Compound & Space group & System & Theory & Remark & Result \\
\hline
β-Si3N4 & P63/m & C on Si's site next to Ti on Si's site, charge -2, C1 symmetry & RPBE at r2SCAN's lattice & the ground state's spin is unsure; the defect has a further local mode, which wasn't calculated; further local modes may be missing & minimum C-N bond distance at the defect site 1.416 angstrom \\
clean (111) surface of copper & - & C atom (bonded to 2 N, and to Cu of the surface) of intact adsorbed 1,3-dimethylimidazol-2-ylidene, coverage 1.14 per nm² & r2SCAN+rVV10 & - & carbon–nitrogen bond length 1.37 angstrom; C–Cu(surf) bond length 1.98 angstrom; height relative to the topmost heavy atom of the surface before adsorption 2.3 angstrom \\
gaseous acetonitrile (MeCN) & - & C atom (bonded to N and C), isolated molecule & r2SCAN+rVV10 & - & carbon–nitrogen bond length 1.15 angstrom; C-C bond distance 1.45 angstrom \\
wurtzite AlN & P63mc & interstitial C, charge +2, C3v symmetry & RPBE at r2SCAN's lattice & - & bond length r(C–N) in the defect centre 1.198 angstrom \\
α-quartz silicon(IV) oxide & No. 154 & C replacing O complexed with N replacing O, charge 0, C1 symmetry & RPBE at r2SCAN's lattice & - & bond length r(C–N) in the defect centre 1.467 angstrom \\